Task: estimate the HSE06@PBE result for ordered InSe0.5S0.5 [Pmn21, #31].
Answer: computed band gap 1.86 eV

Task: estimate the PBE result for a neutral O interstitial in α-Ga2O3 [R-3c] (40-atom cell).
Answer: maximum displacement of a host atom from its unrelaxed position 0.738 Å

Q: What does PBE give for the (001) surface of ZrGeO4 [I41/a] (10.5 Å film) (remark: doubtful: it includes the strain energy of another functional's geometry)?
A: The surface energy per unit area is 0.93 J/m2.

Task: estimate the LDA result for a sheet of ZrSSe [P3m1] (1 layer) (remark: doubtful: it includes the strain energy of another functional's geometry).
Answer: E_form -1.46 eV atom⁻¹

Q: What does PBE give for a neutral Ga-on-In antisite (site 1 of 2) in In2GaSb3 [P3m1] (24-atom cell)?
A: The average nearest-neighbor outward relaxation at the defect site is -0.119 Å and the maximum displacement of a host atom from its unrelaxed position is 0.134 Å.

Q: What does LDA (VWN) give for FeCoB [Fmmm]?
A: The density of states N(E) averaged over approximately EF ± 0.2 eV is 0.957 states/eV per atom, the spin polarisation in the vicinity of the Fermi level is -21.35 % and the maximum atom-resolved spin moment is 1.626 μB.

Q: What does PET-OMat-S (machine-learned potential) give for CaHfIrZn [F-43m]?
A: The E_form is -0.33 eV atom⁻¹.

Q: What does PBEsol give for SnSiGe2O8 [C2, #5]?
A: The atomic volume is 15.3 A^3/atom.

Q: What does LDA give for a (110) slab of ordered Zr0.5Ti0.5C [P4/mmm, #123] (slab thickness = 6.8 Å)?
A: The density of states N(E) averaged over approximately EF ± 0.2 eV is 0.275 states/eV per atom.

Task: estimate the r2SCAN result for the (001) surface of rock-salt AgCl [Fm-3m] (5.4 Å film).
Answer: surface energy per unit area 0.21 J/m2

Task: estimate the PBE result for TiVC2 [R-3m, #166].
Answer: density of states N(E) averaged over approximately EF ± 0.4 eV 0.405 states/eV per atom

Task: estimate the HSE06 result for a (11-20) slab of TiSi3C4 [P3m1, #156] (slab thickness = 6.3 Å).
Answer: electron affinity χ 3.42 eV